{"compound": "cubic lead fluoride PbF2", "space_group": "Fm-3m", "method": "r2SCAN meta-GGA", "theoretical band gap E_g [eV]": 4.93, "lab value": "band gap 5.0 eV (CaF2 type, approximate)"}